Task: estimate the DFT-HSE06 result for a manganese substitutional on aluminum in corundum (alumina) (charge +1, spin 3/2, about C3 symmetry, nucleus: Al with 6 O at 1.85 to 1.97 Å, 3.49 Å from the atom with the most spin, mean of 3 alike) (remark: the sign means little, as η is near 1).
Answer: ²⁷Al quadrupolar coupling constant 2.38 MHz and asymmetry of the EFG tensor 0.92

Task: estimate the DD-PBE0 on HSE06 geometries result for the vacancy–niobium complex (V<sub>O</sub>–Nb<sub>Hf</sub>) in monoclinic hafnium oxide (charge 0, spin 1/2, on the O site with 4 Hf at a mean 2.20 Å, about C1 symmetry, nucleus: Hf with 7 O at 2.04 to 2.24 Å, 3.4 Å from the atom with the most spin).
Answer: integrated spin magnetization in the atom's Voronoi volume 0.005 electrons

Task: estimate the DFT-HSE06 result for a copper substitutional on tin in cassiterite (tin dioxide) (net spin 3 μB at charge 0 and 2 μB at charge -1) (remark: the spin is unsure).
Answer: ΔQ (0/-1) 2.65 amu^½ Å and largest atomic displacement between the 0 and -1 charge states 0.14 angstrom

Task: estimate the DFT-r2SCAN result for B on Al's site next to a vacancy of N in wurtzite AlN (P63mc) (charge +2, Cs symmetry, local vibrational mode: the highest of 2).
Answer: fraction of the mode's kinetic energy localized on the defect's B atom 0.58, fractional contribution to the mode's kinetic energy from the largest contributor of 3 nitrogen atoms 1.53 Å from the defect's boron 0.13, proportion of the vibrational mode's kinetic energy carried by an N neighbour 1.53 Å away from the B of the defect (2nd greatest share of 3 such neighbours) 0.09, fractional contribution to the mode's kinetic energy from the 3rd largest contributor of 3 nitrogen atoms 1.53 Å from the defect's boron 0.03 and angle of the mode eigenvector to the crystallographic c axis at the defect's boron atom 81 deg

Task: estimate the r²SCAN-D4//ωB97X-D3(BJ) result for the product complex of the gas-phase protolysis Ni(EtCp)2 + HCl → Ni(EtCp)Cl + EtCpH (triplet; EtCpH: 1-ethylcyclopentadiene) (remark: not checked against measurements).
Answer: enthalpy relative to the separated reactants at 298 K -34.3 kJ mol⁻¹

Q: What does r²SCAN on HSE06 geometries give for Sb on Y's site in cubic Y2O3 (Ia-3) (charge -3, spin 1/2, on the Y site with 6 O at a mean 2.28 Å, about C2 symmetry, nucleus: O with 4 Y at 2.19 to 2.33 Å, 3.73 Å from the atom with the most spin, mean of 2 alike) (remark: this charge is never the stable one)?
A: The ¹⁷O quadrupole coupling constant is -0.61 MHz and the integrated spin magnetization in the atom's Voronoi volume is 0.049 electrons.

Task: estimate the DFT-r2SCAN result for an O atom (bonded to 3 In and 1 Ga; 3.04 Å from the defect) at an O vacancy (charge +2; the missing O was bonded to 2 In and 1 Ga; nearest metals In at 2.0 Å, In at 2.3 Å, Ga at 2.5 Å, In at 3.1 Å and In at 3.4 Å) in amorphous In-Ga-Zn oxide (In:Ga:Zn = 2:1:1) (remark: such values missed their lab check; a learned potential made the glass; includes a lasting rearrangement of the glass).
Answer: ¹⁷O quadrupole coupling C_Q (eQV_zz/h) 1.93 MHz and asymmetry η<sub>Q</sub> of the quadrupole coupling tensor 0.84

Q: What does LAK on r²SCAN geometries give for an O atom (neighbours Zn at 1.90 Å (which has 4 O), Zn at 1.93 Å (4 O), Zn at 1.97 Å (3 O), Zn at 1.98 Å (4 O); 2.95 Å from the defect) at interstitial H (charge -1; as H on metal; nearest metals Zn at 1.6 Å, Zn at 1.8 Å, Zn at 2.9 Å, In at 2.9 Å and In at 3.1 Å) in amorphous indium-zinc oxide (2:1 In:Zn) (remark: such values missed their lab check; a learned potential made the glass; usually not the lowest form at this charge)?
A: The ¹⁷O quadrupole coupling C_Q (eQV_zz/h) is 1.03 MHz and the asymmetry η<sub>Q</sub> of the quadrupole coupling tensor is 0.62.

Task: estimate the DFT-r2SCAN result for a hydrogen interstitial defect in molybdenum disilicide (I4/mmm) (most stable site, H next to 2 Si and 2 Mo) (remark: rough, from a coarse k-mesh).
Answer: defect relaxation volume 2.8 Å3

Task: estimate the r²SCAN+rVV10 result for the reaction Si-H + HBr → Si-Br + H2 of one molecule with one Si-H bond in silicon (amorphous, hydrogenated, 10 at.% H, cell formula H<sub>12</sub>Si<sub>108</sub>) (at one 1.5 Å bond picked as typical, with the attacked Si bonded to 2 H and 2 Si, and the leaving H to 1 Si) (remark: a learned potential made the glass; the molecule splits at another bond first).
Answer: computed product-state energy gap of the cell at the Gamma point 1.18 eV

Task: estimate the DFT-HSE06 result for W-site Re in free-standing 2H-WSe<sub>2</sub> single layer (remark: a charge is only barely stable; such values missed their lab check).
Answer: ε(0/-1) − E<sub>v</sub> 1.96 eV, E<sub>c</sub> − ε(0/-1) 0.12 eV and position of the 0/-1 defect transition level relative to E<sub>vac</sub> -3.52 eV

Q: What does rev-vdW-DF2 give for the reaction Mo((CH3)3CN)2(N(CH3)2)2* → Mo((CH3)3CN)2(N(CH3)2)* + N(CH3)2* on Mo(110) precovered with 5.7 CH3 per nm² (1.75 nm² cell) (remark: the saddle has no imaginary mode on a rigid slab; getting through the layer probably has a higher barrier)?
A: The breaking Mo-N bond distance at the TS is 3.44 angstrom, the q<sub>Bader</sub>(ads) at the TS is -1.41 e and the ΔZPE‡ (forward) is 0.07 eV.

Task: estimate the ωB97M-V/SMD//B3LYP-D4 result for the H<sub>3</sub>PO<sub>4</sub>-induced splitting of the Si–N bond in a water-solvated silicon nitride cluster (Si(NH<sub>2</sub>)<sub>3</sub>-NH<sub>2</sub>) (6 further explicit waters, etchant at 1 mol/L, associative path) (remark: this method missed its lab check; ωB97M-V's Si-N barriers are far below those from measured etch rates).
Answer: contribution of the gas-phase electronic energy to Δ‡G at T = 25 °C 37.3 kJ mol⁻¹, continuum solvation contribution to the Gibbs energy of activation at 25 °C 27.1 kJ mol⁻¹, zero-point correction to the Gibbs free energy barrier at 25 °C -18.2 kJ mol⁻¹, ΔH<sub>therm</sub> contribution to ΔG‡(25 °C) 5.5 kJ mol⁻¹ and −TΔ‡S (25 °C) -11.1 kJ mol⁻¹

Q: What does r²SCAN+rVV10 give for the reaction O-H* + Zr(NMe2)4 → O-Zr(NMe2)3* + HNMe2 (first ligand exchange) on anatase TiO<sub>2</sub>(001) surface hydroxylated with 4.7 singly coordinated (terminal) OH per nm² (1.28 nm² cell) (remark: this method missed its lab check on barriers; no saddle was found)?
A: The ΔE‡ (from the start of the path) is 0.00 eV.

Q: What does r²SCAN+rVV10 give for a 6-atom Mn cluster on bare MgO(100) (unreacted with the surface) (remark: this method missed its lab check)?
A: The energy of the heaped or upright form relative to the flat-lying form is -0.78 eV.

Task: estimate the DD-r²SCAN result for N on O's site in bixbyite In2O3 (Ia-3) (net spin 1 μB at charge +2 and 0 μB at charge +1) (remark: one charge is never the lowest (negative U)).
Answer: ΔQ (+2/+1) 3.09 amu^½ Å and largest atomic displacement between the +2 and +1 charge states 0.23 angstrom

Task: estimate the binary-encounter-Bethe (BEB) theory on G0W0 levels//ωB97X-D3(BJ) result for gaseous N2O (name: nitrous oxide) (remark: not checked against measurements).
Answer: electron energy E<sub>max</sub> at peak ionization cross section 99 eV

Q: What does r²SCAN+rVV10 give for a vertical stack of monolayer PtS<sub>2</sub> (top) and polar monolayer CuBiP<sub>2</sub>S<sub>6</sub> (bottom) (√3×√3 on 1×1 cells, rotated by 30°, the polar layer strained to fit, the polar layer's dipole towards PtS2, which lies on its side with the Cu) (remark: not checked against measurements)?
A: The interlayer binding energy E<sub>b</sub> is 18.78 meV/Å², the vertical distance between the nearest atomic planes of adjacent layers is 3.040 angstrom, the out-of-plane electrostatic potential difference Δφ, vacuum above minus below is 0.148 V and the interfacial electron transfer from the polar layer to the PtS<sub>2</sub> layer is 5.50 ×10¹² cm⁻².

Q: What does PBEsol on rescaled r²SCAN geometries give for a free-standing 1.75 nm thick (001) film of Ni2Si (Pnma) (30 atomic layers, both faces Ni-terminated and cut 0.64 Å above the next Si layer) (remark: not checked against measurements)?
A: The energy per atom relative to the bulk crystal at 0 K is 0.178 eV/atom and the surface excess energy based on nominal area at 0 K is 2.35 J/m2.

Task: estimate the HSE06 on r²SCAN geometries result for diamond-cubic Ge (Fd-3m) with 3.12% of its atoms replaced by V (1.4×10²¹ cm⁻³) (periodic array of neutral dopants, at the undoped r2SCAN lattice, no spin-orbit coupling, conduction band edge taken at L) (remark: this method missed its lab check; the band edge that is followed isn't the host's outermost in this method).
Answer: computed change in E<sub>g</sub> with doping (host-like valence edge to host-like conduction edge) 0.292 eV

Task: estimate the DFT-r2SCAN result for Al at the Σ5 (001) twist grain boundary in fcc Cu (substituting for Cu 1.1 Å from the boundary plane, one solute atom per 0.64 nm²) (remark: this method missed its lab check).
Answer: impurity segregation energy with respect to the substitutional position in bulk Cu (negative = attractive) 0.01 eV

Q: What does ωB97M-V/C-PCM//B3LYP-D4 give for HCl-mediated In–P bond scission in the InP model cluster In(OH)<sub>2</sub>(H<sub>2</sub>O)-PH<sub>2</sub> in water (3 further explicit waters, etchant at 1 mol/L, its parts already together, a path on which the metal first binds the new group) (remark: this method missed its lab check; includes the metal's uptake of water; the metal may hold too few waters)?
A: The reactant-complex free energy at 25 °C, referenced to the free reactants is -69.0 kJ mol⁻¹ and the Gibbs free energy change from the isolated reactants to the first transition state, where the indium–chlorine bond forms and the indium–oxygen bond breaks, at 25 °C is -66.7 kJ mol⁻¹.

Q: What does DFT-r2SCAN give for the silicon–fluorine complex (Si<sub>Ge</sub>–F<sub>O</sub>) in rutile germanium dioxide (P4<sub>2</sub>/mnm) (charge +1, C2v symmetry, local vibrational mode: the highest of 2, mostly of atoms other than the defect's Si and F) (remark: its lab check passed, but had no case like this; may lie within the host's longitudinal optical band)?
A: The harmonic wavenumber is 901 cm⁻¹, the ω<sub>harm</sub> (defect ²⁸Si → ³⁰Si) is 899 cm⁻¹ and the harmonic frequency ω with an O atom 1.70 Å away from the defect's Si labeled as ¹⁸O instead of ¹⁶O is 872 cm⁻¹.

Task: estimate the harmonic transition-state theory on optB88-vdW//rev-vdW-DF2 result for Co(CO)<sub>4</sub>* → Co(CO)<sub>3</sub>* + CO* over CoSi(100) terminated by Co and Si, H precoverage 12.8 nm⁻² (1.17 nm² cell) (remark: the same calculation in rev-vdW-DF2 missed its lab check on clean surfaces' barriers; the layer rearranges into a higher form than its reference, and a lower one may exist; it may split as it lands; may be too fast, as any rise to the separated fragments isn't counted; further bonds break past the saddle).
Answer: log10(k<sub>1</sub>/s⁻¹), forward step, T = 200 °C 11.8, log10(k<sub>1</sub>/s⁻¹), forward step, T = 300 °C 12.2 and log10(k<sub>1</sub>/s⁻¹), forward step, T = 400 °C 12.4

Q: What does rev-vdW-DF2 give for cyclo[C(CH2)CHCHCHCH] adsorbed on Ir(211) precovered with 3.7 O per nm² (1.09 nm² cell) (remark: this method missed its lab check on clean surfaces)?
A: The energy of adsorption (negative = exothermic) is -3.24 eV and the adsorption energy relative to that on the clean surface (positive = destabilized) is 0.80 eV.

Task: estimate the rev-vdW-DF2//r²SCAN+rVV10 result for the etch step (*O)2TiF2 + HF(g) → (*O)TiF3 + *OH (HF breaking the Ti-O back bond; once the site has reacted with 1 HF; Ti in place of the reacting Si atom; the site also has a dative bond to *OH) on OH-terminated SiO<sub>2</sub>(101) (α-cristobalite, single silanols, 4.9 OH nm⁻²) (1.63 nm² cell) (remark: r2SCAN+rVV10 missed its lab check on barriers).
Answer: backward activation energy E<sub>a</sub>,b 0.30 eV

Task: estimate the HSE06 on r²SCAN geometries result for an O atom (neighbours Ga at 1.83 Å (which has 4 O), Zn at 1.89 Å (5 O), In at 2.16 Å (5 O); 2.97 Å from the defect) at an O vacancy (charge 0; the missing O was bonded to 2 In and 1 Ga; nearest metals Ga at 1.5 Å, In at 2.4 Å, In at 2.5 Å, Zn at 2.9 Å and Ga at 2.9 Å) in amorphous InGaZnO_x (In/Ga/Zn molar ratio 2/3/1) (remark: such values missed their lab check; a learned potential made the glass; the sign means little, as η is near 1).
Answer: ¹⁷O quadrupole coupling C_Q (eQV_zz/h) 4.53 MHz and asymmetry η<sub>Q</sub> of the quadrupole coupling tensor 0.97

Task: estimate the DFT-PBEsol result for the band of the Si-N stretch of NH2 bonded to Hf and Si (3 modes per cell) at the reacting site after the step N-H* + HfI4 → N-HfI3* + HI on β-Si3N4(0001) with 6.0 NH2 and 6.0 NH per nm² (1.5 nm² cell) (remark: the product may have lower forms).
Answer: average length of the stretching bonds 1.762 angstrom

Q: What does DFT-r2SCAN give for oxygen vacancy in amorphous indium–niobium oxide (In:Nb atomic ratio 5:1) (mean over sites) (remark: a learned potential made the glass; not checked against measurements; the RPA puts such levels lower in energy; single trapped electrons weren't searched, and may be lower in hybrids; some of its traps are shallow in r2SCAN, and may ionise in a larger cell; at some sites another trap is over 1 eV lower)?
A: The E<sub>c</sub> − ε(+2/0) is -0.44 eV and the depth of the ε(+2/0) transition level below the CBM, after any downhill hop at each charge is -0.47 eV.

Task: estimate the r²SCAN+rVV10 result for a free-standing (011) film of 8 cation layers cut from polar orthorhombic (Pca21) Hf0.5Zr0.5O2 (polar axis c, Hf and Zr in alternate planes, with 2 H2O taken up on each face per 37 Å² cell) (remark: this method missed its lab check; includes the effect of the field from its faces' net charge; the bare film is only metastable; it may have no barrier to the lower form; only metastable).
Answer: binding energy per adsorbed H<sub>2</sub>O relative to the pristine film (negative for favorable binding) -1.775 eV

Task: estimate the RPBE//rev-vdW-DF2 result for the reaction SiH2I2* → SiH2I* + I* on Si-terminated IrSi(011) (axes b < a < c) precovered with 2.5 CH2CHCH2 per nm² (1.57 nm² cell) (remark: any barrier to entering the layer is left out; the saddle is mainly another motion than the bond's breaking).
Answer: saddle-point energy with respect to the gaseous reactant 2.03 eV

Q: What does HSE06-D3(BJ)//r²SCAN+rVV10 give for the reaction Sn(NMe2)4 → Sn(NMe2)3* + NMe2* (dissociative adsorption) on uncovered (10-10) face of ZnO in the wurtzite structure (1.34 nm² cell) (remark: not checked against measurements; charge probably enters the slab's conduction band, so it's sensitive to the k-mesh and method)?
A: The energy of reaction, from isolated reactants to product is -2.93 eV.